Valence-band holes in CaAlSiH (P3m1, No. 156) was studied in HSE06 + spin-orbit coupling, where its Seebeck coefficient at 600 K (doping 1e+18 per cm³) equals 488 μV/K, its Seebeck coefficient at 600 K (doping 1e+19 per cm³) equals 294 μV/K, its Seebeck coefficient at 600 K (doping 1e+20 per cm³) equals 134 μV/K and its Seebeck coefficient at 600 K (doping 1e+21 per cm³) equals 68 μV/K.

Within r²SCAN, KIn(SeO<sub>3</sub>)<sub>2</sub> (Pnma, No. 62) is found to have an isochoric specific heat at 298 K of 0.477 J/(g K).

O3-type potassium chromite (absolute temperature 600 K) was studied in r²SCAN+U, where its median speed (heat carriers along the worst direction) equals 3.0 km/s and its median lifetime (heat carriers along the worst direction) equals 5.0 ps.

Within r²SCAN+U and HSE06, AlCrF6 (R-3) is found to have a highest polar longitudinal frequency of 767 cm-1.

Within r²SCAN+rVV10, Mg<sub>2</sub>CdZnSe<sub>4</sub> (I-42m, No. 121) is found to have a mean phonon frequency (Mg) of 254 cm-1, a mean phonon frequency (Cd) of 100 cm-1, a mean phonon frequency (Zn) of 143 cm-1 and a mean phonon frequency (Se) of 145 cm-1.

Cd<sub>5</sub>(BO<sub>3</sub>)<sub>3</sub>F (Cm, No. 8) was studied in r²SCAN (remark: signs depend on the cell's orientation), where its Pockels coefficient (r13) equals 2.38 pm/V, its Pockels coefficient (r11) equals 1.89 pm/V, its Pockels coefficient (r33) equals 1.46 pm/V, its Pockels coefficient (r42) equals -1.17 pm/V, its Pockels coefficient (r31) equals 0.96 pm/V and its Pockels coefficient (r21) equals -0.87 pm/V.

Within r²SCAN, spinel Cu<sub>2</sub>GeO<sub>4</sub> (absolute temperature 300 K) is found to have a median speed (heat carriers along the best direction) of 2.8 km/s and a median lifetime (heat carriers along the best direction) of 19 ps.

Within r²SCAN and r²SCAN+rVV10, KMgAs (P4/nmm, No. 129) is found to have a static permittivity of 10.3.

Within r²SCAN+rVV10, ZrTiS6 (Pm) is found to have a mean on site force constant (Zr) of 260 N/m, a mean on site force constant (Ti) of 188 N/m and a mean on site force constant (S) of 154 N/m.

cubic antiperovskite Ca<sub>3</sub>SbN was studied in r²SCAN, where its vibrational free energy (50 K) equals 38 meV/atom, its vibrational free energy (100 K) equals 35 meV/atom, its vibrational free energy (200 K) equals 18 meV/atom, its vibrational free energy (298 K) equals -8 meV/atom, its vibrational free energy (600 K) equals -131 meV/atom and its vibrational free energy (1000 K) equals -353 meV/atom.

Ag<sub>3</sub>TaS<sub>4</sub> (P-43m, No. 215) was studied in HSE06, where its electronic permittivity equals 4.28, its refractive index equals 2.07, its birefringence equals 0.000, its reflectance below the gap equals 0.121 and its electronic polarisability equals 27.1 Å³ per formula unit.

GeIrTe (P2<sub>1</sub>/c, No. 14) (absolute temperature 300 K) was studied in r²SCAN, where its cubic forces at classical thermal displacements percent of harmonic equals 13, its four phonon percent of heat carrying phonons scattering equals 3 and its tunnelling percent of conductivity equals 1.

Within r²SCAN+rVV10 and r²SCAN, GeAsP (P21) is found to have a strongest Raman line of 216 cm-1, a strongest Raman line percent of area of 35, a strongest Raman line efficiency of 22000 ×10⁻⁹ per cm per sr, a total Raman efficiency of 63000 ×10⁻⁹ per cm per sr and a mean electronic permittivity of 12.08.

Within r²SCAN + spin-orbit coupling, electrons as charge carriers in Sr<sub>6</sub>YSc(BO<sub>3</sub>)<sub>6</sub> (R-3, No. 148) (remark: The electrons are so heavy that they may hop rather than move in bands, which the calculation assumes) is found to have a Seebeck coefficient at 300 K (doping 1e+18 per cm³) of -695 μV/K, a Seebeck coefficient at 300 K (doping 1e+19 per cm³) of -497 μV/K, a Seebeck coefficient at 300 K (doping 1e+20 per cm³) of -306 μV/K and a Seebeck coefficient at 300 K (doping 1e+21 per cm³) of -136 μV/K.

Co2SiO4 (Fd-3m) was studied in r²SCAN+U, where its nearest neighbours (Si–O) equals 1.66 Å and its nearest neighbours (Co–O) equals 2.10 Å.

MnPO<sub>4</sub>·H<sub>2</sub>O (C2/c, No. 15) was studied in r²SCAN+U and HSE06, where its electronic permittivity equals 3.15, its ionic permittivity equals 4.12, its refractive index equals 1.77, its birefringence equals 0.181, its reflectance below the gap equals 0.078 and its electronic polarisability equals 8.88 Å³ per formula unit.

Electrons as charge carriers in InGaSnF<sub>6</sub> (P3m1, No. 156) was studied in r²SCAN + spin-orbit coupling, where its Seebeck coefficient at 300 K (doping 1e+18 per cm³) equals -455 μV/K, its Seebeck coefficient at 300 K (doping 1e+19 per cm³) equals -262 μV/K, its Seebeck coefficient at 300 K (doping 1e+20 per cm³) equals -110 μV/K and its Seebeck coefficient at 300 K (doping 1e+21 per cm³) equals -43 μV/K.

Ruddlesden–Popper Cs2SnI2Cl2 (I4/mmm) was studied in r²SCAN + spin-orbit coupling, where its undoped Seebeck coefficient (900 K) equals 48 μV/K.

Within r²SCAN+rVV10, Ba₂ScAlSe₅ (#36) is found to have a highest phonon frequency of 417 cm-1, a highest longitudinal phonon frequency at gamma of 417 cm-1, a mean phonon frequency of 149 cm-1, a Debye temperature of the mean phonon frequency of 285 K, a widest phonon gap of 33 cm-1 and a zero point energy of 27.6 meV/atom.

Within r²SCAN + spin-orbit coupling, electrons as charge carriers in CaCuN (P4<sub>2</sub>/mmc, No. 131) (remark: The undoped crystal's own electrons and holes change the coefficient by 10 μV/K or more up to 10¹⁹ per cm³ at 600 K and up to 10²⁰ at 900 K, and the second set's often at heavier doping and lower temperature too. Those values hang on the gap, and on giving electrons and holes the same relaxation time. r2SCAN usually makes a gap too narrow. HSE06 gives these bands a gap of 1.36 eV) is found to have a Seebeck coefficient at 300 K (doping 1e+18 per cm³) of -434 μV/K, a Seebeck coefficient at 300 K (doping 1e+19 per cm³) of -281 μV/K, a Seebeck coefficient at 300 K (doping 1e+20 per cm³) of -150 μV/K and a Seebeck coefficient at 300 K (doping 1e+21 per cm³) of -27 μV/K.

Within r²SCAN + spin-orbit coupling, electrons as charge carriers in half-Heusler TaFeSb (remark: The undoped crystal's own electrons and holes change the coefficient by 10 μV/K or more up to 10¹⁸ per cm³ at 900 K, and the second set's often at heavier doping and lower temperature too. Those values hang on the gap, and on giving electrons and holes the same relaxation time. HSE06 gives these bands a gap of 1.57 eV) is found to have a Seebeck coefficient at 600 K (doping 1e+18 per cm³) of -564 μV/K, a Seebeck coefficient at 600 K (doping 1e+19 per cm³) of -367 μV/K, a Seebeck coefficient at 600 K (doping 1e+20 per cm³) of -181 μV/K and a Seebeck coefficient at 600 K (doping 1e+21 per cm³) of -67 μV/K.

gamma-TiCu (absolute temperature 300 K) was studied in r²SCAN (remark: metallic, and in good metals electrons carry most of the heat; the lattice part leaves out scattering by electrons, so may be too high), where its electronic thermal conductivity by Wiedemann Franz at 300 K equals 39 W/(m K), its lattice thermal conductivity (a) equals 11 W/(m K), its lattice thermal conductivity (b) equals 11 W/(m K) and its lattice thermal conductivity (c) equals 11 W/(m K).

Within r²SCAN, HfCrSi (Pnma, No. 62) (remark: without LO-TO splitting) is found to have a top optical phonon of 392 cm-1.

Within r²SCAN, Ba<sub>3</sub>AgBiO<sub>6</sub> (R-3c, No. 167) (absolute temperature 300 K) is found to have a lattice thermal conductivity (a) of 1.3 W/(m K), a lattice thermal conductivity (b) of 1.3 W/(m K) and a lattice thermal conductivity (c) of 1.9 W/(m K).